First-principles data

## substitutional S on the Al site at the RuAl(110)/Ti(0001) coincidence interface, one solute atom per 1.26 nm², matched at 10:18 surface cells, rotated by 5.3°, Ti strained by -2.2% and -4.2%
r²SCAN results
remark: not checked against measurements; an idealized interface, with no sites tried inside the Ti; the conductor would break within itself first
free-surface segregation energy from a substitutional site in bulk RuAl (negative if bound) (solute on the Ti fracture surface): -1.91 eV

## Al-site Si at the commensurate RuAl(110)/TiN(111) heterointerface, Ti-terminated on the TiN side, one solute atom per 1.64 nm², matched at 13:21 surface cells, rotated by 11.3°, TiN strained by 1.7% and -1.2%
r²SCAN results
remark: not checked against measurements; an idealized interface, with no sites tried inside the TiN; the conductor would break within itself first
surface segregation energy from a substitutional site in bulk RuAl to the TiN fracture surface (negative if favorable): 3.09 eV